Computed values

bare monoclinic ZrO2(-111), reaction SiCl3* → SiCl2* + Cl* (further dissociation; following Si2Cl6 → SiCl3* + SiCl3*; the grafted Si is bonded to one O of the surface; SiCl3 = trichlorosilyl), 1.33 nm² cell by r2SCAN+rVV10 (remark: not checked against measurements) → reaction energy (ΔE_rxn) -0.21 eV, ΔEr to the product at the lowest-energy site found -0.40 eV
amorphous 2:1:3 indium-gallium-zinc oxide, In atom (with a share of the trapped electrons; neighbours O at 2.16, 2.20, 2.25 and 2.29 Å; nearest metal Ga at 2.70 Å; 5.56 Å from the defect) at an O vacancy holding one H (charge -1; as H on metal; the missing O was bonded to 2 In, 1 Ga and 1 Zn; nearest metals In at 2.0 Å, In at 2.2 Å, Zn at 2.5 Å, Ga at 3.0 Å and Zn at 3.1 Å) by LAK ΔSCF on r2SCAN geometries (remark: not checked against measurements; a learned potential made the glass; metals trap two of the electrons, and in HSE06 such forms are almost never as stable as charge +1; without the cell's charged background, about 0.2 eV higher per unit of positive charge) → ΔBE(In 3d) relative to the In mean in the defect-free film -0.35 eV
Si(100)-2×1 surface saturated with H–Si–Si–NH2 dimers, all oriented the same way within a row, surface Si atom (bonded to H and 2 Si, and to C of the adsorbate; 1.6 Å below the adsorbate-free surface's top heavy atom) beside reacted HCOOH (inserted into a surface Si-Si bond), adsorbate coverage of 0.85 per nm² by r2SCAN on r2SCAN+rVV10 geometries (remark: other products may be lower) → ground-state Bader charge of Si 1.12 e, final-state partial charge on Si from Bader analysis, including the charge of the core hole -0.06 e
reaction Sc(acac)3* → Sc(acac)2* + acac* on Al/Sc-terminated Al3Sc(111) precovered with 3.4 C2H5 per nm², 2.03 nm² cell, acac: acetylacetonate by r2SCAN+rVV10//rev-vdW-DF2 (remark: the same calculation in rev-vdW-DF2 missed its lab check on clean surfaces' barriers; the layer rearranges into a higher form than its reference, and a lower one may exist; DFT didn't follow the whole path) → transition-state energy relative to the adsorbed reactant 0.86 eV
amorphous 1:2:1 indium-gallium-zinc oxide, In atom (bonded to 6 O; 3.28 Å from the defect) at an O vacancy with one H 3.9 Å away (charge -1; as H on metal; the missing O was bonded to 1 In, 2 Ga and 1 Zn; the metals nearest to the vacant site are Ga at 1.8 Å, In at 2.0 Å, In at 2.2 Å, Zn at 2.5 Å and In at 3.2 Å) by LAK on r2SCAN geometries (remark: such values missed their lab check, which had only other elements; a learned potential made the glass; the structure isn't a minimum in HSE06; metals trap two of the electrons, and in HSE06 such forms are almost never as stable as charge +1) → C_Q (e²qQ/h) of ¹¹⁵In -274 MHz
SWSe/SeWS bilayer of Janus WSSe in the AbA BcB configuration, -2% in-plane biaxial strain, sites labeled bottom to top, uppercase for anions and lowercase for cations by rev-vdW-DF2 (remark: not checked against measurements) → potential step (top vacuum minus bottom vacuum) -31.2 mV, frequency of the shearing vibration between rigid layers 14.8 cm^-1, interlayer breathing mode frequency in the rigid-layer approximation 26.6 cm^-1, valence band splitting at the K point (top two bands) 41 meV, interlayer electrostatic potential difference (top minus bottom, averaged over each layer's atoms) -28.6 mV
self-trapped holes (a peroxide at charge +2) in amorphous Ga-Zn oxide (Ga:Zn = 1:1), in a few-Å radius around an O site at the VB edge, original nearest neighbors Ga 1.85 Å, Zn 1.92 Å, Zn 2.04 Å by r²SCAN (remark: a learned potential made the glass; not checked against measurements, and a related check on crystals missed; one site in one model) → (+2/0) defect level below the bottom of the conduction band 1.84 eV, (+2/0) defect level above the top of the valence band 0.05 eV
Ta5N6 (P6_3/mcm), one H atom captured by the N monovacancy by RPBE on rescaled r2SCAN geometries (remark: not checked against measurements; the real crystal is probably full of vacancies, unlike this ideal one) → base-10 logarithm of the number of vacancies per host atom needed to bind half of the hydrogen atoms at 100 °C -18.1, base-10 logarithm of the number of vacancies per host atom needed to bind half of the hydrogen atoms at 400 °C -10.2, base-10 logarithm of the number of vacancies per host atom needed to bind half of the hydrogen atoms at 800 °C -6.7